With r²SCAN+rVV10, we obtain for the reaction [C4H7O2]* + MoCl5 → Cl* + [C4H7O2]MoCl4* at a full inhibitor layer of butanoic acid (bound by nPrCOOH → C4H7O2* + ½ H2; 5.6 per nm²) on TiN (100), bare (1.78 nm² cell) (remark: not checked against measurements; from a constrained structure, not a true saddle) a ΔE‡ relative to the separated reactants of 1.69 eV.